Simulation summary

According to PBE+D3(BJ), a Sb dopant on a Te site (SbTe) in Se3 Te1 W2 (P3m1) (1 in every 4 substituted) (remark: doubtful: the moment doesn't fit the electron count, so bands are partly filled on this k-mesh) has a total spin magnetic moment of the cell of 0.619 μB and a maximum local spin moment of 0.071 μB.